1. 1T-NbS2 in P-3m1, Se substituting for S, 2.78% Se: r²SCAN+D3(BJ) density of electronic states g(E) within roughly 0.4 eV on either side of the Fermi level 0.488 states/eV per atom
2. CPRu2Y (1 0 0) in Cmcm, d_slab = 7.5 Å: HSE WF 4.0 eV
3. GaGe2Sb in I-42d: GGA-PBEsol B0 56 GPa
4. BMg3N3 in P4/mmm, O_N center (6-fold site), 1 out of 24: r²SCAN unit cell dimension a 3.100 Å, cell length c 7.732 Å, mean distance between the dopant and its 6 nearest neighbours 2.180 Å, relative change in mean atomic volume -0.438 %
5. Co5FeZr6 (0 1 0) in Cmmm, d_slab = 13.3 Å: HSE net magnetic moment μ 0.4 μB/atom
6. NbO6TaV in Cm: HSE net magnetic moment μ 0.3 μB/atom
7. Ag3Hg2LiSe8Si2 in P1: PET-MAD-S 1.6 (machine-learned potential) shear modulus (VRH average) 12.44 GPa, VRH-averaged elastic modulus E 34.12 GPa, largest normal-mode wavenumber at the simulation cell's Brillouin-zone center 412.9 cm⁻¹, ΔE_mix vs. Pmn21 Li2HgSiSe4 and Pmn21 Ag2HgSiSe4 1.073 meV atom⁻¹, νH 0.371, aggregate compressional wave velocity VP 3.240 km/s
8. GeO8Ti3 in P-4m2, V_Ge^0 center, cell size N_atoms = 48: HSE calculated highest occupied to lowest unoccupied eigenvalue gap 1.465 eV, net magnetic moment of the simulation cell (spin only) 4 μ_B, maximum spin magnetic moment on a single atom 0.817 μ_B
9. F5H2K2MnO in P2_1/m, Mn_i^0 center, 44-atom cell, chemical potentials of the pure elements: HSE (remark: not the ground state; doubtful: it includes the strain energy of another functional's geometry) energy of formation -0.7 eV
10. Rh2SnY in P6_3/mmc: AM05 density of electronic states g(E) within roughly 0.2 eV on either side of the Fermi level 0.747 states/eV per atom
11. Co3NiPd2Pt2 in P-4m2, Al_Co center (site 3 of 3), 1 out of 12: PBEsol+DMFT largest lasting magnetic moment of any d shell in the paramagnetic regime 1.811 μ_B, max. d-shell μ_inst 1.970 μ_B
12. NiPt2Ta (1 0 0) in Pmmn, d_slab = 11.0 Å: optB86b-vdW WF 5.2 eV
13. S5Sb2Si2Te in P1: HSE06+D3(BJ) median optical transition energy 4.252 eV
14. Co3CuNb2 (0 1 0) in Ama2, d_slab = 4.1 Å: GGA-PBEsol WF 4.2 eV
15. Y3NiGa3Sn2 in P-62m, (10-10) surface, 6.2 Å film: HSE density of electronic states g(E) within roughly 0.2 eV on either side of the Fermi level 0.412 states/eV per atom
16. Cd2CsKSb2 in P-3m1: HISS calculated bandgap energy 1.0 eV
17. CoMnRhSi (1 1 0) in F-43m, d_slab = 6.1 Å: HSE calculated bandgap energy 0.0 eV
18. Al3Ni2Ru3Ti2 (1 1 0) in P4mm, d_slab = 4.3 Å: r²SCAN density of electronic states g(E) within roughly 0.2 eV on either side of the Fermi level 0.691 states/eV per atom
19. TiAu3Zn3 in R-3: HSE net magnetic moment μ 0.2 μB/atom
20. AuBaNiSn2, (100)-cut slab, thickness: approx. 9 Å, indexing: ordered cell: r²SCAN density of electronic states g(E) within roughly 0.2 eV on either side of the Fermi level 0.700 states/eV per atom
21. LiNbO2 in R3m, (11-20) surface, 5.8 Å film: HISS+SOC calculated bandgap energy 0.9 eV
22. Na2ZnSnTe4 in I-4, In substituting for Zn, 1 in 4: LDA calculated largest energy gap near the Fermi level 0.896 eV, calculated highest occupied to lowest unoccupied eigenvalue gap 0.000 eV
23. CaCu4Si3 in P4/mmm, Pb substituting for Si (5-fold site), 1 in 12: r²SCAN density of electronic states g(E) within roughly 0.4 eV on either side of the Fermi level 0.329 states/eV per atom
24. Ag4Zn3 in I4/mmm: r²SCAN (remark: doubtful: it relaxed to a cell whose proportions differ from the given one's by over 8%) frequency of the lowest Γ-point optical mode (negative values denote imaginary frequencies) 55.25 cm⁻¹
25. Mg2CuPt11Ga2 in I4mm, middle pair: HSE density of electronic states g(E) within roughly 0.4 eV on either side of the Fermi level 0.502 states/eV per atom
26. D019 SnTi3 (10-11), d_slab = 6.9 Å: r²SCAN avg. NN distance rNN 2.706 Å, film thickness t from the outermost nuclear positions 5.822 Å, minimum atomic pair distance r_min 2.598 Å
27. CuZr8 (1 0 0) in I4/mmm, d_slab = 14.2 Å: GGA-PBEsol density of electronic states g(E) within roughly 0.2 eV on either side of the Fermi level 1.309 states/eV per atom
28. S5Te3V2W2 in P3m1: HSE06+D3(BJ) density of electronic states g(E) within roughly 0.4 eV on either side of the Fermi level 0.117 states/eV per atom, spin polarization ratio near the Fermi energy 13.17 %, maximum spin magnetic moment on a single atom 1.176 μ_B
29. Ir2Sn3Ti3 in P-62m, Nb_Ti center, 1 out of 9: rev-vdW-DF2 (remark: doubtful: it includes the strain energy of another functional's geometry) substitution energy 0.7 eV
30. AgPt (0001) in P-3m1, d_slab = 9.5 Å: N12 density of electronic states g(E) within roughly 0.2 eV on either side of the Fermi level 0.794 states/eV per atom
31. AgGaTe2 in R3m, Sb_Te center (next to 1 Ag and 3 Ga), 1 out of 14: HSE density of electronic states g(E) within roughly 0.4 eV on either side of the Fermi level 0.173 states/eV per atom
32. Cu6NbO8 in Fm-3m, neutral O vacancy, 30-atom cell: HSE density of electronic states g(E) within roughly 0.4 eV on either side of the Fermi level 0.236 states/eV per atom